{"formula": "Co2AgF6", "sg": "P42/mnm", "xc": "PBE+U", "largest single-site spin moment (m_max) [μB]": 2.890}